According to rev-vdW-DF2//r2SCAN+rVV10, MoF<sub>6</sub>/fluorinated rutile-SnO<sub>2</sub>(110) (F_t 4.7 nm⁻², F_br 4.7 nm⁻²) (coverage 0.78 per nm², intact) (remark: not checked against measurements; depends on the slab's thickness) has an adsorption energy E<sub>ads</sub> (negative = exothermic) of -0.23 eV.

At the rev-vdW-DF2 level, MeCp-precovered Rh(211) (1.7 ligands/nm²) with adsorbed NH<sub>3</sub> (1.78 nm² cell) (remark: this method missed its lab check on clean surfaces; the layer has a lower arrangement that the search missed) shows an E<sub>ads</sub> (negative if bound) of -0.97 eV.

According to optB88-vdW//rev-vdW-DF2, atomic F adsorbed on Al-terminated Al3Ta(110) precovered with 17.2 F per nm² (1.4 nm² cell) (remark: the same calculation in rev-vdW-DF2 missed its lab check on clean surfaces; the surface itself rearranges; the layer rearranges into a lower form than its reference; the layer has a lower arrangement that the search missed; may include a further rebuilding of the surface; the layer is metastable) has an E<sub>ads</sub> (negative if bound) of -4.84 eV and an adsorption energy penalty vs. the clean surface (positive = weaker binding) of 0.75 eV.

According to r2SCAN+rVV10//rev-vdW-DF2, SiH<sub>4</sub> on the Si-terminated CoSi<sub>2</sub>(111) surface bearing 1.3 N,N′-diisopropylacetamidinate ligands per nm² (1.49 nm² cell, iPr-amd: N,N'-diisopropylacetamidinate) (remark: the same calculation in rev-vdW-DF2 missed its lab check on clean surfaces) has an E<sub>ads</sub> (negative if bound) of -0.24 eV.